DFT results

Within revPBE, B2 AlNi in Pm-3m (remark: doubtful: it includes the strain energy of another functional's geometry) is found to have a formation enthalpy of -0.65 eV atom⁻¹. In the lab, it shows a formation enthalpy of -118 kJ/mol (β′, 298 K).
Within LDA, the (100) face of orthorhombic As₃Ga₂In in Imm2 (film thickness 6.1 Å) is found to have an EA of 4.96 eV.
Within revPBE, the (0001) face of trigonal CoCu₂ in P-3m1 (film thickness 12.7 Å) is found to have a computed E_gap of 0.00 eV.
The (010) face of orthorhombic Cu₂Ni in Immm (film thickness 7.2 Å) was studied in GGA-PBEsol (remark: doubtful), where its density of electronic states g(E) within roughly 0.2 eV on either side of the Fermi level equals 0.801 states/eV per atom.